Simulation summary

At the HSE06 level, K3BiO3 (space group P2_13) shows a calculated electronic band gap of 4.54 eV.